We ran DFT-r2SCAN on rhombohedral Cs₂K₇ [No. 166] and found that its crystallographic density D_x is 1.09 g/cm^3, its energy above the convex hull of competing phases is 24 meV/atom, its atomisation energy per atom is 0.79 eV atom⁻¹ and its DOS at E_F is 0.82 per eV per atom.

We ran r²SCAN+D4 on trigonal Er₂CI₂ [No. 164] and found that its crystallographic density D_x is 7.54 g/cm^3 and its energy above the convex hull of competing phases is -14 meV/atom.

When Zn2SiSe4 [I-42m] is calculated with r²SCAN+rVV10, the crystallographic density D_x is 4.79 g/cm^3, the energy above the convex hull of competing phases is 5 meV/atom and the atomisation energy per atom is 3.39 eV atom⁻¹.

When orthorhombic BaGdAgTe₃ [No. 63] is calculated with DFT-r2SCAN, the crystallographic density D_x is 6.55 g/cm^3, the energy above the convex hull of competing phases is -35 meV/atom and the atomisation energy per atom is 4.11 eV atom⁻¹.

We ran DFT-PBEsol on Ba11Sr4PdO16 [I4/mmm] and found that its crystallographic density D_x is 6.01 g/cm^3 and its energy above the convex hull of competing phases is 115 meV/atom.

When spinel MgSc₂Se₄ is calculated with DFT-r2SCAN, the crystallographic density D_x is 4.10 g/cm^3, the energy above the convex hull of competing phases is -6 meV/atom and the atomisation energy per atom is 4.67 eV atom⁻¹.

We ran DFT-r2SCAN on orthorhombic VPd₅ [No. 65] and found that its crystallographic density D_x is 10.99 g/cm^3, its energy above the convex hull of competing phases is -9 meV/atom, its atomisation energy per atom is 4.41 eV atom⁻¹ and its DOS at E_F is 1.03 per eV per atom.

We ran DFT-r2SCAN on delta-TaN (non-spin-polarized) and found that its crystallographic density D_x is 15.24 g/cm^3, its atomisation energy per atom is 7.33 eV atom⁻¹ and its DOS at E_F is 0.365 per eV per atom. As measured, TaN (hexagonal, P-62m) has a cohesive energy of 7.8 eV per atom (atomization enthalpy at 298 K, thermochemical cycle). As measured, TaN (δ, fcc, Fm-3m) has a density of 15.6 g/cm³.

We ran r²SCAN+rVV10 on orthorhombic Rb₂LiPO₄ [No. 36] and found that its crystallographic density D_x is 3.73 g/cm^3, its energy above the convex hull of competing phases is -23 meV/atom and its atomisation energy per atom is 4.78 eV atom⁻¹.

We ran DFT-r2SCAN on trigonal CdSb₂O₆ [No. 162] and found that its crystallographic density D_x is 6.47 g/cm^3, its energy above the convex hull of competing phases is -49 meV/atom and its atomisation energy per atom is 4.09 eV atom⁻¹.

When tetragonal AgHg₂AlS₄ [No. 121] is calculated with DFT-r2SCAN, the crystallographic density D_x is 5.86 g/cm^3, the energy above the convex hull of competing phases is 22 meV/atom and the atomisation energy per atom is 2.96 eV atom⁻¹.

When Ho2Th [R-3m] is calculated with r²SCAN+rVV10, the crystallographic density D_x is 10.16 g/cm^3, the energy above the convex hull of competing phases is -6 meV/atom and the DOS at E_F is 1.03 per eV per atom.

When Ba7Cu24ScO32 [Cm] is calculated with r²SCAN+U, the crystallographic density D_x is 5.45 g/cm^3, the energy above the convex hull of competing phases is 62 meV/atom and the DOS at E_F is 0.14 per eV per atom.

When monoclinic YZr₁₅Si₁₆ [No. 8] is calculated with DFT-r2SCAN, the crystallographic density D_x is 5.53 g/cm^3, the energy above the convex hull of competing phases is 13 meV/atom, the atomisation energy per atom is 6.09 eV atom⁻¹ and the DOS at E_F is 0.26 per eV per atom.

When β-NiC₂O₄ is calculated with r²SCAN+U, the crystallographic density D_x is 3.54 g/cm^3 and the energy above the convex hull of competing phases is 88 meV/atom.

We ran DFT-r2SCAN on monoclinic BaZnGaF₇ [No. 14] and found that its crystallographic density D_x is 5.14 g/cm^3, its energy above the convex hull of competing phases is -4 meV/atom and its atomisation energy per atom is 4.50 eV atom⁻¹.

When orthorhombic NbMoB [No. 63] is calculated with DFT-r2SCAN, the crystallographic density D_x is 8.55 g/cm^3, the energy above the convex hull of competing phases is 180 meV/atom, the atomisation energy per atom is 6.50 eV atom⁻¹ and the DOS at E_F is 0.29 per eV per atom.

When tetragonal Li₂ZnSnTe₄ [No. 121] is calculated with DFT-r2SCAN, the crystallographic density D_x is 4.71 g/cm^3, the energy above the convex hull of competing phases is 13 meV/atom and the atomisation energy per atom is 2.78 eV atom⁻¹.

We ran DFT-PBEsol on hexagonal Zr₅CuBi₃ [No. 193] and found that its crystallographic density D_x is 9.95 g/cm^3, its energy above the convex hull of competing phases is -73 meV/atom and its DOS at E_F is 0.53 per eV per atom.

We ran DFT-r2SCAN on Mg2NbN3 [C2/c] and found that its crystallographic density D_x is 4.88 g/cm^3, its energy above the convex hull of competing phases is 17 meV/atom and its atomisation energy per atom is 5.26 eV atom⁻¹.

We ran DFT-r2SCAN on orthorhombic Y₂MgCo₂ [No. 71] and found that its crystallographic density D_x is 5.26 g/cm^3, its energy above the convex hull of competing phases is 66 meV/atom, its atomisation energy per atom is 3.94 eV atom⁻¹ and its DOS at E_F is 0.55 per eV per atom.

When hexagonal TiMnGe [No. 189] is calculated with DFT-r2SCAN, the crystallographic density D_x is 6.37 g/cm^3, the energy above the convex hull of competing phases is -95 meV/atom, the atomisation energy per atom is 4.51 eV atom⁻¹ and the DOS at E_F is 0.36 per eV per atom.

When cubic Dy₂O₃ is calculated with DFT-r2SCAN, the crystallographic density D_x is 8.33 g/cm^3 and the energy above the convex hull of competing phases is -613 meV/atom. In the lab, Dy2O3 (Ia-3) shows a density of 8 g/cm³.

When cubic MnNiBi [No. 216] is calculated with DFT-r2SCAN, the crystallographic density D_x is 9.63 g/cm^3, the energy above the convex hull of competing phases is 84 meV/atom, the atomisation energy per atom is 3.50 eV atom⁻¹ and the DOS at E_F is 0.32 per eV per atom.